| Formula | Symmetry | System | Functional | E_f [eV per atom] |
|---|---|---|---|---|
| Ba2 Bi1 N6 Sc1 | P4/mmm | superlattice period 1 + 1 | PBEsol | 0.36 |